Calculated properties

Ga-Zn-O in the amorphous phase (Ga:Zn at. ratio 5:1), O atom (bonded to 3 Ga; 2.31 Å from the defect) at an O vacancy holding two H (charge 0; as two H on metals; the missing O was bonded to 3 Ga; nearest metals Ga at 1.9 Å, Ga at 2.1 Å, Ga at 2.6 Å, Ga at 3.0 Å and Ga at 3.4 Å) | LAK on r²SCAN geometries (remark: such values missed their lab check; a learned potential made the glass) | quadrupole coupling C_Q of ¹⁷O 4.68 MHz
GaN (gallium(III) nitride), F–Sn defect pair (F_i–Sn_Ga), q = 0, point group Cs | HSE06 at r²SCAN's lattice | mean distance from F to 2 Ga neighbours (for the defect's F) 2.006 Å
monoclinic ZrO2 (P21/c), Sr on Zr's site next to a vacancy of O, charge -1, spin 1/2, on the O site with 3 Zr at a mean 2.09 Å, about C1 symmetry, nucleus: Zr with 7 O at 2.04 to 2.29 Å, 3.53 Å from the atom with the most spin | DD-PBE0 on HSE06 geometries (remark: hardly checked against measurements for such a metal; much of the isotropic part may be the PAW potential's error; the isotropic part is numerically unsure by about 3 MHz; the orbital term is left out, and may be large; the isotropic part lacks core polarization) | isotropic ⁹¹Zr hyperfine coupling a -9.77 MHz
In-Ga-O in the amorphous phase (In:Ga at. ratio 1:5), Ga atom (bonded to 5 O at 1.89 to 1.98 Å), quenched structure 7, no defects | DFT-r2SCAN (remark: such values missed their lab check; a learned potential made the glass) | quadrupole coupling C_Q of ⁷¹Ga -17.0 MHz | field-gradient asymmetry η 0.57